Compound, Symmetry, System, Method, Remark, Result, experimental value
Ba3NiTa2O9, #164, "neutral Ta self-interstitial (Ta_i), supercell of 30 atoms", GGA-PBEsol, "doubtful: the moment doesn't fit the electron count, so bands are partly filled on this k-mesh", calculated largest gap near EF 0.597 eV; calculated ε(lowest unoccupied) − ε(highest occupied) 0.000 eV, -
NbMn, #65, "(010) facet, 13.4 Å thick", GGA-PBEsol, -, calculated band gap 0.00 eV, -
VO2(R), -, "(100) facet, 6.8 Å thick", vdW-DF2, doubtful: it includes the strain energy of another functional's geometry, surface energy 0.80 J/m², -
Cu3In2AlO6, #12, -, GGA-PBE, -, lattice parameter a 11.71 Å; cell length b 3.185 Å; length of lattice vector c 9.515 Å, -
Hf2ZrSnO8, #6, -, GGA-PBE, doubtful: the cell and its end members may not have kept one structure, mixing enthalpy with respect to P21/m HfZrO4 and P21/m HfSnO4 10.26 meV per atom, -
YAl3O6, #12, "neutral Al-site vacancy (V_Al) (6-fold site), supercell of 30 atoms", GGA-PBE, -, total magnetization of the cell 3 μB; maximum local spin moment 0.349 μB, -
Ni2InSb, #31, "(100) facet, 7.6 Å thick", GGA-PBE, -, avg. NN distance rNN 2.527 Å; extent of the slab's atomic coordinates along the surface normal 6.212 Å; minimum interatomic distance 2.454 Å, -
TaNbW3, I4mm, -, GGA-PBEsol, -, density of states N(E) averaged over approximately EF ± 0.2 eV 0.508 states/eV per atom, -
NiCuO4, #74, -, r2SCAN meta-GGA, -, maximum local spin moment 0.492 μB, -
As2S3, #14, "nanosheet, 1L", r2SCAN+rVV10, -, calculated direct band gap 2.518 eV, "bulk As2S3 (phase not stated): smallest direct gap 2.8 eV (single crystal, absorption)"
InAlAsSb, R3m, "(11-20) surface, 4.4 Å film", SCAN, -, calculated direct band gap 1.830 eV, -
ordered Ge0.75Si0.25, #156, "neutral Ge-site vacancy (V_Ge) (site 2 of 6), 32-atom cell, Ge-rich growth conditions", GGA-PBEsol, doubtful, E_f 2.13 eV, -
Ba2TiNbS6, #164, "(10-10) facet, 5.8 Å thick", DFT-LDA, -, surface energy 0.40 J/m², -
L12 CeAl3, -, "(111) facet, 19.9 Å thick", r2SCAN meta-GGA, -, E_vac − EF 3.38 eV, -
L12 PtNi3, Pm-3m, -, PET-OMat-S (machine-learned potential), -, compression modulus 207 GPa, -
zinc-blende GaSb, F-43m, "(110) surface, 6.6 Å film", r2SCAN+D4, -, ionization energy 4.77 eV, "ionisation energy 4.76 eV (single crystal, (110) face, photoelectric threshold)"
TaNbC2, R-3m, -, GGA-PBEsol, -, lattice parameter a 3.142 Å; length of lattice vector c 15.41 Å; mass density 11.26 g/cm^3; avg. NN distance rNN 2.218 Å; minimum interatomic distance 2.212 Å, -
α-GeSe, Pnma, "sheet, 3 layers", rev-vdW-DF2, doubtful, cleaving energy 0.46 J/m², -
IrPtGe2, #31, "(100) facet, 3.7 Å thick", SevenNet-0 (machine-learned potential), -, surface energy 0.93 J/m², -
Ga2Al3P2As3, #160, "(11-20) facet, 7.9 Å thick", GGA-PBEsol, -, surface energy 0.80 J/m², -
SnSi3C4, P3m1, "Ge substituting for Si (site 2 of 3), 1 in 12", HSE06@PBE, -, calculated largest gap near EF 1.997 eV; calculated ε(lowest unoccupied) − ε(highest occupied) 1.997 eV, -
MoCr2Si6, #21, "substitutional Ta on the Mo site (Ta_Mo), 1 in every 4 substituted", GGA-PBE, -, substitution energy 0.41 eV, -
CdCl2-type NiCl2, #166, -, r2SCAN0, -, maximum local spin moment 1.723 μB, "ordered moment 2.11 μB (CdCl2 type, for Ni)"
ScAlO3, #161, "substitutional Cd on the Al site (Cd_Al), 1 in every 8 substituted", PET-OMat-S (machine-learned potential), -, substitution energy 6.66 eV, -
Ba2PtAuAs2, #187, -, PET-MAD-S 1.6 (machine-learned potential), without LO-TO splitting, ω_max(Γ) 152 cm-1, -
WTeMoO9, #156, -, HSEsol, -, calculated band gap 2.49 eV, -
ordered GaTe0.5Se0.5, #160, "nanosheet, 1L", PBE+D3(BJ), doubtful, ionization energy 5.05 eV, -
D022 VNi3, I4/mmm, "(100) surface, 7.1 Å film", MEAM (force field), -, surface energy 2.08 J/m², -
GaAl2P3, #119, "(100) facet, 7.8 Å thick", PET-OMAD-S (machine-learned potential), -, surface energy 0.97 J/m², -
YScInN3, #44, "(010) facet, 4.7 Å thick", GGA-PBEsol, -, avg. NN distance rNN 2.236 Å; extent of the slab's atomic coordinates along the surface normal 2.599 Å; minimum interatomic distance 2.142 Å, -
WMoTe2S2, -, nanosheet, LAK, doubtful: it includes the strain energy of another functional's geometry, E_mix (reference: WMoTe4 and WMoS4 sheets of the same type) 15.28 meV per atom, -
SnSi2Ge3, #156, "neutral Sn-on-Ge antisite defect (Sn_Ge) (site 2 of 6), supercell of 48 atoms", r2SCAN meta-GGA, -, calculated ε(lowest unoccupied) − ε(highest occupied) 0.000 eV, -